Computed values

| crystal | symmetry | theory | result | lab value |
|---|---|---|---|---|
| cubic potassium germanide | P4̄3n, cubic | r²SCAN | density 2.85 g/cm³; energy above competing phases -218 meV/atom; cohesive energy 2.66 eV/atom | density 2.85 g/cm³ (cubic, X-ray density) |
| rhombohedral intermetallic Mn₃Pd₅Sn₂ | R3̄m, rhombohedral | r²SCAN | density 9.66 g/cm³; energy above competing phases 15 meV/atom; cohesive energy 4.19 eV/atom; states at Fermi level 0.41 per eV per atom | - |
| tetragonal BaLaF₅ (barium lanthanum fluoride) | P4/nmm, tetragonal | r²SCAN | density 5.67 g/cm³; energy above competing phases 17 meV/atom; cohesive energy 5.84 eV/atom | - |
| tetragonal KMgSb (potassium magnesium antimonide) | P4/nmm, tetragonal | r2SCAN+rVV10 | density 3.27 g/cm³; energy above competing phases -128 meV/atom; cohesive energy 2.59 eV/atom | - |
| hexagonal Zn₂Mn₃O₈ (zinc manganese oxide) | P6₃mc, hexagonal | r2SCAN+U | density 5.31 g/cm³; energy above competing phases 14 meV/atom | Zn2Mn3O8 (ordered spinel): density 5.06 g/cm³ (X-ray density) |
| triclinic Na₃Ni₂O₅ (sodium nickel oxide) | P1̄, triclinic | r2SCAN+U | density 4.47 g/cm³; energy above competing phases 23 meV/atom | - |
| ZrS3 | P21/m | r2SCAN+rVV10 | density 3.72 g/cm³; energy above competing phases -92 meV/atom; cohesive energy 5.24 eV/atom | density 3.66 g/cm³ (monoclinic, 298 K) |
| cubic Mn₂Co₂₁B₆ (manganese cobalt boride) | Fm3̄m, cubic | r²SCAN | density 8.31 g/cm³; energy above competing phases 44 meV/atom; cohesive energy 5.04 eV/atom; states at Fermi level 0.87 per eV per atom | - |